Calculated properties

| compound | symmetry | case | functional | calculated min. direct gap [eV] | lab value |
|---|---|---|---|---|---|
| BeCd2S2Se | I-4m2 | - | r2SCAN meta-GGA | 1.785 | - |
| O4 Pt1 Sn1 | I4_1md | - | SG4 | 0.767 | - |
| cubic sodium sulphide | - | - | WC | 2.412 | - |
| zinc sulphide (ZnS) | P3m1 | +1.6% biaxial strain in the (0001) plane | HSE06 hybrid DFT | 3.260 | unstrained ZnS (sphalerite, F-43m): band gap 3.54 eV (298 K) |
| La2 O6 Pb1 Ti1 | R-3 | - | DFT (PBEsol) | 2.103 | - |
| ordered ZnSn0.5Ge0.5P2 | I-4 | on the lattice of Cd2SnGeP4 | HSE06 hybrid DFT | 1.167 | - |
| H5 Ir1 Sr2 | I4mm | +3.6% uniaxial strain along [001], other dimensions held | DD-RSH-CAM | 1.720 | - |
| Ag1 C1 N1 Se1 | Pnnm | on the lattice of AgCNS | evGW0@r2SCAN | 3.447 | - |
| Cs3RbTe2 | P-4m2 | +1.5% biaxial strain in the (001) plane, other dimensions held | DD-RSH-CAM+SOC | 3.454 | - |
| Bi2 Br1 La1 O4 | P4/mmm | -0.8% uniaxial strain along [100] | DD-r2SCANH | 3.407 | - |
| TiPtS2Se2 | C2/m | - | r2SCAN meta-GGA | 0.327 | - |
| As1 Cd1 P1 Si1 | I2_12_12_1 | on the lattice of MgSiPAs | r2SCANh | 1.798 | - |